Calculated properties

BiFeO4 (I41md), at 300 K by r2SCAN+U → phonon frequency below which 50% of the heat is carried for a grain size of 100 nm 85 1/cm, phonon frequency below which 90% of the heat is carried for a grain size of 100 nm 218 1/cm
Mg2TiSnO6 (R3), absolute temperature 600 K by DFT (r2SCAN) → phonon frequency below which 50% of the heat is carried for a grain size of 100 nm 96 1/cm, phonon frequency below which 90% of the heat is carried for a grain size of 100 nm 304 1/cm
LiGaGe-type lithium zinc antimonide, absolute temperature 300 K by DFT (r2SCAN) → phonon frequency below which 50% of the heat is carried for a grain size of 100 nm 51 1/cm, phonon frequency below which 90% of the heat is carried for a grain size of 100 nm 114 1/cm
BiCoIrO6 (P42nm), absolute temperature 300 K by r2SCAN+U → phonon frequency below which 50% of the heat is carried for a grain size of 100 nm 77 1/cm, phonon frequency below which 90% of the heat is carried for a grain size of 100 nm 172 1/cm
La4N2S3 (C2/c), at 300 K by DFT (r2SCAN) → phonon frequency below which 50% of the heat is carried for a grain size of 100 nm 51 1/cm, phonon frequency below which 90% of the heat is carried for a grain size of 100 nm 342 1/cm
barium sulphate (Pnma), absolute temperature 300 K by DFT (r2SCAN) → phonon frequency below which 50% of the heat is carried for a grain size of 100 nm 46 1/cm, phonon frequency below which 90% of the heat is carried for a grain size of 100 nm 172 1/cm
cubic antiperovskite Ca3SbN, absolute temperature 600 K by DFT (r2SCAN) → phonon frequency below which 50% of the heat is carried for a grain size of 100 nm 110 1/cm, phonon frequency below which 90% of the heat is carried for a grain size of 100 nm 301 1/cm
Ca3BiTe (Cmce), absolute temperature 600 K by r2SCAN+rVV10 → phonon frequency below which 50% of the heat is carried for a grain size of 100 nm 33 1/cm, phonon frequency below which 90% of the heat is carried for a grain size of 100 nm 106 1/cm
Mn2GeSe4 (I-42m), at 600 K by r2SCAN+rVV10 → phonon frequency below which 50% of the heat is carried for a grain size of 100 nm 37 1/cm, phonon frequency below which 90% of the heat is carried for a grain size of 100 nm 86 1/cm
FeCrV4O12 (C2), absolute temperature 300 K by r2SCAN+U → phonon frequency below which 50% of the heat is carried for a grain size of 100 nm 66 1/cm, phonon frequency below which 90% of the heat is carried for a grain size of 100 nm 183 1/cm
Cu2ZnO4 (I41/a), absolute temperature 300 K by DFT (r2SCAN) → phonon frequency below which 50% of the heat is carried for a grain size of 100 nm 83 1/cm, phonon frequency below which 90% of the heat is carried for a grain size of 100 nm 236 1/cm
BiGaO3 (Pmc21), absolute temperature 300 K by DFT (r2SCAN) → phonon frequency below which 50% of the heat is carried for a grain size of 100 nm 68 1/cm, phonon frequency below which 90% of the heat is carried for a grain size of 100 nm 392 1/cm
KNaZnO2 (C2/c), absolute temperature 300 K by DFT (r2SCAN) → phonon frequency below which 50% of the heat is carried for a grain size of 100 nm 93 1/cm, phonon frequency below which 90% of the heat is carried for a grain size of 100 nm 285 1/cm
CrSbO5 (C2/c), absolute temperature 600 K by r2SCAN+U → phonon frequency below which 50% of the heat is carried for a grain size of 100 nm 72 1/cm, phonon frequency below which 90% of the heat is carried for a grain size of 100 nm 217 1/cm
HoScS3 (Pnma), absolute temperature 600 K by DFT (r2SCAN) → phonon frequency below which 50% of the heat is carried for a grain size of 100 nm 61 1/cm, phonon frequency below which 90% of the heat is carried for a grain size of 100 nm 268 1/cm
Ta2Te3 (C2/m), absolute temperature 300 K by r2SCAN+rVV10 → phonon frequency below which 50% of the heat is carried for a grain size of 100 nm 45 1/cm, phonon frequency below which 90% of the heat is carried for a grain size of 100 nm 120 1/cm